Computed values

According to r2SCAN, OsSi2 (Cmce) has a bulk modulus of 221 GPa.
At the r2SCAN level, CaTiAs$_{2}$ (R$\bar{3}$m) shows a bulk modulus of 78 GPa.
According to r2SCAN+rVV10, Bi$_{2}$Ge$_{3}$Se$_{6}$ (R3m) has a bulk modulus of 32 GPa.
According to r2SCAN, Ba$_{3}$Ga$_{2}$ (Cmmm) has a bulk modulus of 18 GPa.
According to r2SCAN, Y2Pd3GaSi4 (P-4m2) has a bulk modulus of 131 GPa.
According to r2SCAN, FeNi6Pd (P4/mmm) has a bulk modulus of 209 GPa.
At the r2SCAN level, BaMgGaAl$_{2}$ (Imm2) shows a bulk modulus of 49 GPa.
At the r2SCAN level, ScNiB$_{3}$ (Cmcm) shows a bulk modulus of 215 GPa.